CoNi2Pt9 (P4/mmm) was studied in r2SCAN + SOC, where its orbital magnetic moment of cobalt with spins along c equals 0.055 μB, its orbital magnetic moment of nickel with spins along c equals -0.005 μB, its Co orbital moment for magnetization along the a axis equals 0.059 μB and its Ni orbital moment for magnetization along the a axis equals -0.003 μB.

Within r2SCAN + SOC, Mn2Pd3Au3 (Immm) is found to have an orbital magnetic moment of manganese with spins along c of -0.001 μB and an orbital magnetic moment of manganese with spins along the b axis of 0.006 μB.

Within r2SCAN + SOC, Cs3PtO4 (I4/mmm) is found to have an orbital magnetic moment of platinum with spins along c of -0.005 μB, an orbital magnetic moment of oxygen with spins along c of 0.029 μB and a Pt orbital moment for magnetization along the a axis of 0.162 μB.

Within r2SCAN + SOC, EuAl2Se2S2 (Cccm) is found to have a Eu orbital moment for magnetization along the a axis of -0.011 μB and an orbital magnetic moment of europium with spins along c of -0.006 μB.

TlFe(AsO4)2 (I-4m2) was studied in r2SCAN + SOC, where its Fe orbital moment for magnetization along [110] equals 0.018 μB and its Fe orbital moment for magnetization along [1 −1 0] equals 0.018 μB.

ScZrMn4 (F-43m) was studied in r2SCAN + SOC, where its Mn orbital moment for magnetization along the a axis equals 0.006 μB and its orbital magnetic moment of manganese with spins along the b axis equals 0.006 μB.

Nb2WFe (P4/mmm) was studied in r2SCAN + SOC, where its orbital magnetic moment of tungsten with spins along c equals -0.002 μB, its Nb orbital moment for magnetization along the a axis equals -0.024 μB and its W orbital moment for magnetization along the a axis equals -0.002 μB.

Within r2SCAN + SOC, Cs2TcIBr5 (I4mm) is found to have an orbital magnetic moment of technetium with spins along c of 0.023 μB and a Tc orbital moment for magnetization along the a axis of 0.053 μB.

Within r2SCAN + SOC, CuMnIrS4 (Imma) is found to have a Mn orbital moment for magnetization along the a axis of -0.005 μB, an orbital magnetic moment of manganese with spins along the b axis of -0.003 μB and an orbital magnetic moment of iridium with spins along the b axis of 0.017 μB.

TiMn2AlC2 (P63/mmc) was studied in r2SCAN + SOC, where its orbital magnetic moment of manganese with spins along c equals 0.013 μB, its Ti orbital moment for magnetization along the a axis equals -0.014 μB and its Mn orbital moment for magnetization along the a axis equals 0.021 μB.

Fe14AlSi (P4/mmm) was studied in r2SCAN + SOC, where its orbital magnetic moment of silicon with spins along c equals -0.002 μB and its Si orbital moment for magnetization along the a axis equals -0.002 μB.

NiAs-type manganese selenide (P63/mmc) was studied in r2SCAN + SOC, where its orbital magnetic moment of manganese with spins along c equals 0.015 μB and its Mn orbital moment for magnetization along the a axis equals 0.015 μB.